First-principles data

## NaLi2PS4 [Pna21], temperature: 300
Boltzmann equation in PET-MAD, on a structure that the potential relaxed and DFT didn't results
off-diagonal share of the lattice thermal conductivity at 300 K in an MLIP-based BTE calculation: 25 %
relative contribution of four-phonon processes to the scattering of heat-carrying modes at 300 K, from the Boltzmann transport equation with a machine-learned potential: 15 %
MLIP-BTE mean free path Λ_50 at 50% thermal conductivity accumulation at 300 K: 18.3 nm

## O₃Y₂ [Ia3̄, cubic], temperature: 300, grain: 20
Boltzmann equation in PET-MAD, on a structure that the potential relaxed and DFT didn't results
off-diagonal share of the lattice thermal conductivity at 300 K in an MLIP-based BTE calculation: 7 %
relative contribution of four-phonon processes to the scattering of heat-carrying modes at 300 K, from the Boltzmann transport equation with a machine-learned potential: 2 %
MLIP-BTE mean free path Λ_50 at 50% thermal conductivity accumulation at 300 K: 120.0 nm
mean LTC in 20 nm grains at 300 K from Boltzmann transport calculations using a machine-learned force field: 3.76 W/(m K)

## LuO₆Pb₂Sb [C2/c, monoclinic], temperature: 300, grain: 20
Boltzmann equation in PET-MAD, on a structure that the potential relaxed and DFT didn't results
off-diagonal share of the lattice thermal conductivity at 300 K in an MLIP-based BTE calculation: 39 %
relative contribution of four-phonon processes to the scattering of heat-carrying modes at 300 K, from the Boltzmann transport equation with a machine-learned potential: 16 %
MLIP-BTE mean free path Λ_50 at 50% thermal conductivity accumulation at 300 K: 1.9 nm
mean LTC in 20 nm grains at 300 K from Boltzmann transport calculations using a machine-learned force field: 1.06 W/(m K)

## F₇HfSc [Cmme, orthorhombic], temperature: 300
Boltzmann equation in PET-MAD, on a structure that the potential relaxed and DFT didn't results
off-diagonal share of the lattice thermal conductivity at 300 K in an MLIP-based BTE calculation: 17 %
relative contribution of four-phonon processes to the scattering of heat-carrying modes at 300 K, from the Boltzmann transport equation with a machine-learned potential: 12 %
MLIP-BTE mean free path Λ_50 at 50% thermal conductivity accumulation at 300 K: 10.5 nm

## AsBiO₄ [I4₁/amd, tetragonal], temperature: 300
Boltzmann equation in PET-MAD, on a structure that the potential relaxed and DFT didn't results
off-diagonal share of the lattice thermal conductivity at 300 K in an MLIP-based BTE calculation: 10 %
relative contribution of four-phonon processes to the scattering of heat-carrying modes at 300 K, from the Boltzmann transport equation with a machine-learned potential: 12 %
MLIP-BTE mean free path Λ_50 at 50% thermal conductivity accumulation at 300 K: 9.3 nm

## Nb₃S₆Y [R32, rhombohedral], temperature: 300
Boltzmann equation in PET-MAD, on a structure that the potential relaxed and DFT didn't results
off-diagonal share of the lattice thermal conductivity at 300 K in an MLIP-based BTE calculation: 1 %
relative contribution of four-phonon processes to the scattering of heat-carrying modes at 300 K, from the Boltzmann transport equation with a machine-learned potential: 6 %
MLIP-BTE mean free path Λ_50 at 50% thermal conductivity accumulation at 300 K: 63.3 nm

## AlMg₂O₆Ta [R3, rhombohedral], temperature: 300
Boltzmann equation in PET-MAD, on a structure that the potential relaxed and DFT didn't results
off-diagonal share of the lattice thermal conductivity at 300 K in an MLIP-based BTE calculation: 4 %
relative contribution of four-phonon processes to the scattering of heat-carrying modes at 300 K, from the Boltzmann transport equation with a machine-learned potential: 3 %
MLIP-BTE mean free path Λ_50 at 50% thermal conductivity accumulation at 300 K: 45.1 nm

## Li₃NO₃W [P6₃mc, hexagonal], temperature: 300
Boltzmann equation in PET-MAD, on a structure that the potential relaxed and DFT didn't results
off-diagonal share of the lattice thermal conductivity at 300 K in an MLIP-based BTE calculation: 3 %
relative contribution of four-phonon processes to the scattering of heat-carrying modes at 300 K, from the Boltzmann transport equation with a machine-learned potential: 6 %
MLIP-BTE mean free path Λ_50 at 50% thermal conductivity accumulation at 300 K: 56.9 nm
κ_lat (a axis, 300 K, MLIP-BTE): 10.52 W/(m K)
bb component of the lattice thermal conductivity tensor at 300 K (BTE with MLIP force constants): 10.52 W/(m K)
lattice thermal conductivity along the c axis at 300 K (BTE, MLIP): 16.15 W/(m K)

## AgLa₃SiTe₇ [P6₃, hexagonal], temperature: 300
Boltzmann equation in PET-MAD, on a structure that the potential relaxed and DFT didn't results
off-diagonal share of the lattice thermal conductivity at 300 K in an MLIP-based BTE calculation: 13 %
relative contribution of four-phonon processes to the scattering of heat-carrying modes at 300 K, from the Boltzmann transport equation with a machine-learned potential: 5 %
MLIP-BTE mean free path Λ_50 at 50% thermal conductivity accumulation at 300 K: 30.6 nm

## ordered LiBeAs₀.₅P₀.₅ [P4/nmm, tetragonal], temperature: 300
Boltzmann equation in PET-MAD, on a structure that the potential relaxed and DFT didn't results
off-diagonal share of the lattice thermal conductivity at 300 K in an MLIP-based BTE calculation: 4 %
relative contribution of four-phonon processes to the scattering of heat-carrying modes at 300 K, from the Boltzmann transport equation with a machine-learned potential: 10 %
MLIP-BTE mean free path Λ_50 at 50% thermal conductivity accumulation at 300 K: 13.9 nm

## Au₂O₄Pd [Cmmm, orthorhombic], temperature: 300
Boltzmann equation in PET-OMAD, on a structure that the potential relaxed and DFT didn't results
off-diagonal share of the lattice thermal conductivity at 300 K in an MLIP-based BTE calculation: 0.0 %
relative contribution of four-phonon processes to the scattering of heat-carrying modes at 300 K, from the Boltzmann transport equation with a machine-learned potential: 7 %
MLIP-BTE mean free path Λ_50 at 50% thermal conductivity accumulation at 300 K: 97.8 nm

## Ra3PbSe [Pnma], temperature: 300
Boltzmann equation in PET-MAD, on a structure that the potential relaxed and DFT didn't results
off-diagonal share of the lattice thermal conductivity at 300 K in an MLIP-based BTE calculation: 20 %
relative contribution of four-phonon processes to the scattering of heat-carrying modes at 300 K, from the Boltzmann transport equation with a machine-learned potential: 15 %
MLIP-BTE mean free path Λ_50 at 50% thermal conductivity accumulation at 300 K: 12.9 nm